Computed values

compound; symmetry; theory; remark; result; lab value
La3FeO6; Cmc21, no. 36; r²SCAN+U; -; conduction-band effective mass 8.60 m₀; -
Cs2NpNb3O12; R-3m, no. 166; r²SCAN shifted to the HSE06 gap with spin–orbit coupling; -; "calculated excess of the optical onset over the energy gap 0.31 eV; direct absorption onset at α = 10 μm⁻¹ 3.88 eV; direct contribution to the absorption coefficient at 589 nm 0.00 per μm; η_max of an ideal 0.5 μm thick solar cell (direct transitions only) 9.3 %"; -
BaSr2MgO; P4/mmm; r²SCAN+rVV10; -; "width of the hyperbolic frequency range 0.00 eV; average interband ε₂ between 800 and 2500 nm 17"; -
La3CoSn2; Pnma, no. 62; hybrid DFT (HSE06); -; calculated band gap Eg 0.00 eV; -
DyCo3Ga2; P6/mmm, no. 191; DFT (r2SCAN); -; bulk elastic modulus 134 GPa; -
Fr2NaFeF6; Fm-3m, no. 225; r²SCAN+U; -; heat of formation -2.90 eV per atom; -
LaYRu4P4; P4/mmm; DFT (r2SCAN); -; "stiffness matrix element C11 322 GPa; stiffness matrix element C12 123 GPa; stiffness matrix element C13 80.3 GPa; stiffness matrix element C33 156 GPa; stiffness matrix element C44 63.8 GPa; stiffness matrix element C66 151 GPa"; -
C14H24LiP; P-1; r²SCAN+rVV10; -; "C 2p orbital occupancy per atom 3.3; centroid of the occupied C 2p PDOS (E_VBM = 0) -4.92 eV; P 3p orbital occupancy per atom 2.6; centroid of the occupied P 3p PDOS (E_VBM = 0) -5.91 eV; H 1s orbital occupancy per atom 0.6; centroid of the occupied H 1s PDOS (E_VBM = 0) -5.24 eV"; -
Cs2Dy2Se3S; P3m1, no. 156; r²SCAN+rVV10; -; "first-neighbor distance r(Dy–S) 2.79 Å; first-neighbor distance r(Dy–Se) 2.87 Å; first-neighbor distance r(Cs–S) 3.48 Å; first-neighbor distance r(Cs–Se) 3.54 Å"; -
AgSn5Sb4; I4/mmm; r²SCAN+rVV10; metallic, and in good metals electrons carry most of the heat; "bulk-to-shear modulus ratio 2.92; longitudinal wave speed cL 3.46 km s⁻¹; shear sound velocity 1.68 km s⁻¹; Debye velocity 1.88 km s⁻¹; T_Debye 186 K; minimum lattice contribution to the thermal conductivity 0.42 W/(m·K)"; -
C4H2OS4; P21/c, no. 14; r²SCAN+rVV10 shifted to the HSE06 gap; -; "RI (long-wavelength limit) 2.07; ion-clamped dielectric constant 4.28; index of refraction at 589 nm 2.15; optical birefringence (λ → ∞) 0.420; birefringence at 589 nm 0.489; Abbe coefficient 15"; -
GaPoCl; Pnnm, no. 58; r²SCAN+rVV10; -; "mean Bader basin volume V_Bader of Ga 17.9 Å3; mean Bader basin volume V_Bader of Po 39.8 Å3; mean Bader basin volume V_Bader of Cl 31.6 Å3"; -
K2TiCl4F; P4/mmm, no. 123; r²SCAN+U+rVV10; -; c-axis electron effective mass 3.4 m₀; -
SnSbAsSe; R3m, no. 160; r²SCAN+rVV10; -; centroid of the occupied Se 4p PDOS (E_VBM = 0) -2.90 eV; -
Ca5Sn2Te2; Cmce, no. 64; r²SCAN+rVV10; -; "pressure derivative of the band gap 24.3 meV/GPa; calculated band gap volume deformation potential -1.02 eV; calculated change in the smallest direct energy gap per unit volumetric strain -0.13 eV; bulk modulus under hydrostatic loading 42.0 GPa"; -
Zr3Ru2Ga4; C2/m, no. 12; DFT (r2SCAN); -; average interband ε₂ between 800 and 2500 nm 35; -
Ba2Mg4Zn3In; P-4m2, no. 115; DFT (r2SCAN); -; "mean Bader basin volume V_Bader of Ba 30.5 Å3; mean Bader basin volume V_Bader of Mg 11.2 Å3; mean Bader basin volume V_Bader of Zn 41.0 Å3; mean Bader basin volume V_Bader of In 43.4 Å3"; -
α-hexacelsian (BaAl2Si2O8); -; DFT (r2SCAN); -; "modulus of elasticity in shear 37.9 GPa; elastic modulus 99.6 GPa; ν 0.31; density ρ 3.28 g/cm³; bulk modulus under hydrostatic loading 86.5 GPa; universal elastic anisotropy (AU) 0.74"; BaAl2Si2O8 (celsian, C2/c): Young's modulus 100 GPa (ceramic), Poisson's ratio 0.32 (298 K), density 3.37 g/cm³ (from specific gravity)
VNi2Rh; Pmmn, no. 59; DFT (r2SCAN); -; heat of formation -0.28 eV per atom; -
Zr2Be2Cd; Cmmm; DFT (r2SCAN); -; cell volume per atom 16.8 Å³/atom; -
Sr4SnSi3; Pmm2, no. 25; DFT (r2SCAN); -; bulk elastic modulus 43 GPa; -
La4ZrN5; I4; DFT (r2SCAN); -; "5d-projected local density of states at the Fermi level per eV per lanthanum atom 0.38; 4f-projected local density of states at the Fermi level per eV per lanthanum atom 0.039; 4d-projected local density of states at the Fermi level per eV per zirconium atom 0.12; 2p-projected local density of states at the Fermi level per eV per nitrogen atom 0.046"; -
Ca4Ag3In; Pmm2; DFT (r2SCAN); -; worst-axis resistivity scaling figure of merit ρ0 × λ 28.5 ×10⁻¹⁶ Ω m²; -
RbSn2VBr8; P-1; r²SCAN+U+rVV10; -; average spin moment per V atom including induced moments 2 μ_B; -